DFT results

Calculations on a neutral C vacancy (site 4 of 4) in Ti5NbAl2C4 in P3m1 (48-atom cell) with DFT-PBEsol yield an electronic density of states near the Fermi level (within about 0.4 eV) of 0.375 states/eV per atom.
With DFT-HSE06, we obtain for mitrofanovite Pt3Te4 an electronic density of states near the Fermi level (within about 0.4 eV) of 0.264 states/eV per atom.
Calculations on Hg substituting for Ag (site 2 of 2) in Ag3CuZn12 in P4/mmm (16.7% Hg) with optPBE-vdW (remark: doubtful: the k-mesh, or the interpolation on it, may be too coarse) yield an electronic density of states near the Fermi level (within about 0.4 eV) of 0.310 states/eV per atom.
With HISS, we obtain for La5Ge2Sb in Fmmm, orthorhombic an electronic density of states near the Fermi level (within about 0.4 eV) of 0.945 states/eV per atom.
Calculations on MnCo5Al4 in P4/mmm with TM yield an electronic density of states near the Fermi level (within about 0.4 eV) of 0.481 states/eV per atom, a spin polarization near E_F of 41.09 % and a largest on-site spin moment of 2.942 μB.
Calculations on hafnium replacing niobium (Hf_Nb) in VNb2TaC4 in P4/mmm, tetragonal (1 in 8) with vdW-DF-cx (remark: doubtful: the cells may differ in a second way, such as a distortion that only some of them made, so their differences needn't come from the stated change) yield an electronic density of states near the Fermi level (within about 0.4 eV) of 0.437 states/eV per atom.
Calculations on gallium replacing silicon (Ga_Si) (site 2 of 5) in Si4C in Imm2, orthorhombic (1 in 40) with HSE12s yield an electronic density of states near the Fermi level (within about 0.4 eV) of 0.065 states/eV per atom.
With GAM, we obtain for a neutral tantalum vacancy defect (Vac_Ta) in TaMnRuGa in F-43m, cubic (32-atom cell) an electronic density of states near the Fermi level (within about 0.4 eV) of 0.736 states/eV per atom, a spin polarization near E_F of -25.76 %, a net spin magnetization integrated over the cell of 20.95 μB and a largest on-site spin moment of 3.623 μB.
Calculations on NiCu in R-3m with DFT-r2SCAN yield an electronic density of states near the Fermi level (within about 0.4 eV) of 0.796 states/eV per atom, a spin polarization near E_F of -61.24 % and a largest on-site spin moment of 0.688 μB.
Calculations on nickel replacing platinum (Ni_Pt) (11-fold site) in β-Pt2Si (5.56% Ni) with r2SCAN+SOC yield an electronic density of states near the Fermi level (within about 0.4 eV) of 0.210 states/eV per atom.
Calculations on V2CrCo in P4/mmm, tetragonal with DFT (LDA) yield an electronic density of states near the Fermi level (within about 0.4 eV) of 1.198 states/eV per atom and a largest on-site spin moment of 0.000 μB.
Calculations on a neutral nickel vacancy defect (Vac_Ni) in Ni6In2N in Fm-3m, cubic (36-atom cell) with DFT-PBEsol (remark: doubtful: the average over energy may be far from the value at the Fermi level itself, and can even change the other way) yield an electronic density of states near the Fermi level (within about 0.4 eV) of 0.619 states/eV per atom.
With HSE12, we obtain for silver replacing palladium (Ag_Pd) in MgScPd4Ga2 in P4/mmm, tetragonal (1 in 16) an electronic density of states near the Fermi level (within about 0.4 eV) of 0.320 states/eV per atom.
With DFT-PBEsol, we obtain for In substituting for Ge (site 1 of 3) in Ca2Ir3NiGe4 in C222 (1 in 12) an electronic density of states near the Fermi level (within about 0.4 eV) of 0.541 states/eV per atom.
With DFT (LDA), we obtain for a neutral platinum vacancy defect (Vac_Pt) (site 2 of 5) in ordered PtSe1.8Te0.2 in P1, triclinic (30-atom cell) an electronic density of states near the Fermi level (within about 0.4 eV) of 0.384 states/eV per atom.
With DFT-PBEsol, we obtain for Re substituting for Co in PtCoO2 in R-3m (1 in 7) (remark: doubtful) an electronic density of states near the Fermi level (within about 0.4 eV) of 0.439 states/eV per atom, a spin polarization near E_F of -6.96 % and a net spin magnetization integrated over the cell of 2.448 μB.